formula & symmetry & case & method & avg. 1NN radial relaxation around the defect (+ outward, − inward) [Å] & maximum displacement of a host atom from its unrelaxed position [Å] \\
\hline
ordered Hf₀.₅Zr₀.₅SeTe & P2/m & neutral selenium vacancy, 24-atom supercell & GGA-PBEsol & 0.356 & 0.364 \\
Ge1 Hf2 O8 Ti1 & Cm & neutral oxygen vacancy (site 3 of 8), 36-atom supercell & GGA-PBE & 0.070 & 2.272 \\
BiCl (bismuth chloride) & C2/m & neutral chlorine vacancy (site 2 of 2), 24-atom supercell & r2SCAN+D3(BJ) & -0.131 & 0.421 \\
Ni₃S₄ (nickel sulfide) & Fd-3m & neutral nickel vacancy (6-fold site), 28-atom supercell & GGA-PBEsol & -0.041 & 0.144 \\
Sn2Pt2SSe7 & P3m1 & neutral Pt vacancy (next to 3 S and 3 Se), 36-atom cell & PBE+D3(BJ) & 0.080 & 0.261 \\
C54 TiGe₂ & Fddd & neutral titanium vacancy, 36-atom supercell & LDA & -0.042 & 0.120 \\
SnSi2Ge3 & P3m1 & neutral Si vacancy (next to 1 Ge and 3 Si), 24-atom cell & GGA-PBE & -0.536 & 1.957 \\
LaRhGe₃ (lanthanum rhodium germanide) & Fmm2 & neutral germanium antisite on the rhodium site, +1.2% biaxial strain in the (110) plane of the ordered structure, 25-atom supercell & GGA-PBEsol & 0.130 & 0.150 \\
intermetallic ZnZr₂ & I4/mmm & neutral zirconium vacancy, 27-atom supercell & LDA & -0.121 & 0.829 \\
Nb2W2Se5Te3 & P3m1 & neutral Se vacancy (site 3 of 5), 36-atom cell & rev-vdW-DF2 & -0.117 & 0.140 \\
HfZrO4 & Pc & neutral O vacancy (site 1 of 4), 24-atom cell & GGA-PBE & -0.001 & 0.066 \\
In2GaAlN4 & I-4 & neutral In-on-Al antisite, under +1.5% of biaxial strain in the (001) plane, 32-atom cell & GGA-PBEsol & 0.207 & 0.211 \\
Al2AsP & P3m1 & neutral Al-on-P antisite (site 1 of 2), 32-atom cell & LDA & 0.154 & 0.213 \\
C5 Ge5 Si2 & Pm & neutral carbon antisite on the silicon site (3-fold site), 24-atom supercell & GGA-PBEsol & -0.050 & 0.331 \\
ordered Sn₀.₇₅Si₀.₂₅O₂ & R-3 & neutral oxygen vacancy (next to 3 Sn), 24-atom supercell & GGA-PBEsol & -0.078 & 0.236 \\
Li2ClBr & R-3m & neutral Li vacancy, 28-atom cell & GGA-PBE & 0.085 & 0.157 \\